Calculated properties

At the PBEsol level, MgHfSiO5 [Cc] shows a static εr of 12.
At the WC level, trigonal CdZn₅S₄Se₂ [P3m1] (sheared by +3.38% between the [112̄0] and [11̄00] axes) shows an elastic strain energy of 1.851 meV atom⁻¹ and a tangential stress of 0.850 GPa.
According to GFN1-xTB (tight binding), monoclinic Si₃C [C2/m] (+1.5% equibiaxial strain in (001)) has a density of states within about 0.2 eV of the Fermi energy of 0.324 states/eV per atom, an elastic strain energy of 3.903 meV atom⁻¹ and an average in-plane stress (tensile positive) of 2.576 GPa.
At the optB88-vdW level, triclinic CsSiS₃ [P1̄] (uniaxial [100] strain of +1.5%, laterally clamped) shows an elastic strain energy of 1.736 meV atom⁻¹ and a uniaxial stress (+ tensile, − compressive) of 1.284 GPa.
At the HSE06 level, tetragonal Ba₂Sr₂Bi₂O [I4/mmm] shows a theoretical band gap of 1.2 eV.
According to MACE-MPA-0 (machine-learned potential), Mg3Ga2O6 [R3m] (-1.6% biaxial strain in the (0001) plane) has an elastic strain energy of 5.375 meV atom⁻¹ and an average in-plane stress (tensile positive) of -4.803 GPa.
According to TM, tetragonal MgGa₂SnAs₄ [I4̄2m] has a formation energy of -0.3 eV per atom.
According to CHGNet 0.3.0+D3(BJ) (machine-learned potential), monoclinic In₃Ga₃Sb₂P₄ [Cm] (-0.8% equibiaxial strain in (001)) (remark: without LO-TO splitting) has a highest optical phonon frequency at Γ of 276 1/cm.
At the r2SCAN level, tetragonal NaLiCdTiO₄ [I4̄] (+1.5% equibiaxial strain in (001)) shows a lattice parameter a of 5.084 Å, a cell parameter along the c axis of 8.243 Å, a crystal density of 3.963 g cm⁻³, an average nearest-neighbour interatomic distance of 1.956 Å, a shortest Li–neighbor distance in the first coordination shell of 2.005 Å and a maximum first-shell Li–neighbour separation r_max of 2.005 Å.
According to LDA, tetragonal Ti₂TaMo₃ [P4mm] has a formation energy of -0.1 eV per atom.
According to LDA, YZrCu [P4/nmm] has a density of states within about 0.2 eV of the Fermi energy of 0.812 states/eV per atom.
According to PBEsol, YCo2Ag [P4/mmm] has a C12 of 95.78 GPa, a C13 of 101.5 GPa, a C33 of 153.9 GPa, a C44 of 75.09 GPa, a largest on-site spin moment of 0.977 Bohr magnetons and a ν_VRH of 0.307.
At the r2SCAN level, orthorhombic Ir₂Pt [Immm] (in the unit cell of Ir₂Ni) shows an electron-phonon resistivity at 300 K of 5 uOhm cm.
At the AM05 level, orthorhombic FeB₄ [Immm] shows a formation energy of -0.2 eV per atom.
According to r2SCAN, trigonal Al₃In₃P₄As₂ [P3m1] has a polycrystalline shear wave velocity of 3.124 km s⁻¹ and a Debye temperature ΘD from the average sound velocity of 359.9 K.
At the r2SCAN level, tetragonal Li₆S₂Se [I4/mmm] (+1.5% equibiaxial strain in (001)) shows a theoretical minimum direct band gap of 3.940 eV.
At the r2SCAN level, KNaCu2Te2 [P-3m1] shows an effective mass of electrons of 0.14 m0.
According to PBEsol+D3, monoclinic Mg₂CdSe₃ [Cc] has a theoretical band gap of 1.8 eV.
At the r²SCAN0 level, orthorhombic Tl₂PdO₂ [Cmc2₁] shows a volume of 20 Å^3/atom.
According to r2SCAN, monoclinic Sr₂Pb₄Te₅S [C2/m] (in the unit cell of Sr₂Sn₄Te₅S) has a lowest q = 0 optical phonon frequency ν_opt (minus sign if imaginary) of 28.26 1/cm.
At the HSE06 level, rhombohedral Y₂Rh₃Si [R3̄m] shows a density of states within about 0.2 eV of the Fermi energy of 0.407 states/eV per atom.
At the PBEsol+U level, CsK4CuO2S [P4/mmm] (remark: doubtful) shows a harmonic mean of the directional hole effective masses of 2.731 m0.
At the r2SCAN level, tetragonal IrNiSb [P4/nmm] shows a crystal density of 13.35 g cm⁻³, an average nearest-neighbour interatomic distance of 2.530 Å, a lattice parameter a of 3.799 Å, a cell parameter along the c axis of 6.424 Å and a mean Ir-site bond distance (CN = 13) of 2.968 Å.
According to PBEsol, tetragonal In₂Ga₂AlAs₅ [I4̄m2] (remark: doubtful: the gap is so narrow that the bands may be inverted) has an effective mass of electrons of 0.02 m0.